According to PBEsol, harmonic, K3NaO2 in Ibam, no. 72 (element: Na) has a one-dimensional root mean square displacement of sodium atoms at 298 K (PBEsol) of 0.164 angstrom.